Computed values

crystal	space group	system	functional	remark	e²qQ/h of ²⁷Al [MHz]	Voronoi atomic spin population ρ [electrons]
wurtzite AlN	P63mc	Fe on Al's site, charge +1, spin 2, about C3v symmetry, nucleus: Al with 4 N at 1.88 to 1.94 Å, 3.06 Å from the atom with the most spin, mean of 3 alike	PBEsol on HSE06 geometries	-	6.13	0.008
alpha-Al2O3	R-3c	interstitial Au, charge 0, spin 1/2, about C1 symmetry, nucleus: Al with 5 O at 1.79 to 1.95 Å, 2.28 Å from the atom with the most spin	PBEsol on HSE06 geometries	this charge is never the stable one	-9.33	0.052